Simulation summary

Compound & Space group & Functional & Remark & Heat of formation [eV/atom] \\
\hline
Zr2N & R-3m & PET-OMat-S (machine-learned potential) & - & -1.22 \\
HfTiSn & No. 107 & r²SCAN & - & -0.32 \\
Sr2AuNi2 & No. 71 & HSE06 & doubtful: it includes the strain energy of another functional's geometry & -0.18 \\
rhombohedral BaBiO3 & No. 148 & rev-vdW-DF2 & doubtful: it includes the strain energy of another functional's geometry & -2.04 \\
Zr2Ta2Cu & No. 139 & GGA-PBEsol & - & -0.02 \\
BaSnO3 & No. 148 & MACE-MPA-0 (machine-learned potential) & - & -2.26 \\
α2-Ti3Ga & - & HSE06 & - & -0.34 \\
ZrPt2 & No. 139 & BLYP & - & -1.10 \\
Hf2VRu & P4/mmm & GGA-PBEsol & not the ground state & -0.28 \\
LaCoIrGe2 & No. 119 & BLYP & - & -0.60 \\
CaAuSi2 & No. 194 & r²SCAN+rVV10 & - & -0.28 \\
Rb2CdF2Br2 & I4/mmm & r²SCAN & - & -2.27 \\